DFT results

[HSE06 hybrid DFT] ordered ZnSe₀.₄Te₀.₆ (Imm2, orthorhombic): E_f = -0.70 eV per atom
[rev-vdW-DF2] TaPtSe₂Te₂ (Pm, monoclinic), sheet, 1 layer: E_f = -0.31 eV per atom
[HSE06 hybrid DFT] MgPt3Ga3 (R-3) (remark: doubtful: it includes the strain energy of another functional's geometry): E_f = -0.79 eV per atom
[OFR2] Zr₆ZnSb₂ (P-62m, hexagonal) (remark: doubtful: it includes the strain energy of another functional's geometry): E_f = -0.59 eV per atom